Calculated properties

Crystal	Space group	Method	net magnetization [μB per atom]
tetragonal CsAuI<sub>3</sub>	I4/mmm, No. 139	r²SCAN	0.00